DFT results

crystal & space group & functional & remark & result \\
\hline
AuTeSe & P2/c & r2SCAN+rVV10 & - & B0 46 GPa \\
K5CuSb2 & R-3m & r2SCAN+rVV10 & - & equilibrium crystal shape (ECS) elongation 1.08; flatness of the equilibrium crystal shape 1; proportion of the equilibrium particle surface occupied by the dominant facet type 66 %; Wulff-averaged surface energy 0.33 J m⁻²; ΔEf (5 nm particle) -0.381 eV atom⁻¹ \\
Ca5P8 & C2/m, #12 & DFT (r2SCAN) & - & B0 56 GPa \\
KTl3Se2(001) slab & C2/m, #12 & r2SCAN+rVV10 & perhaps lowered by a distortion & surface energy 0.25 J m⁻² \\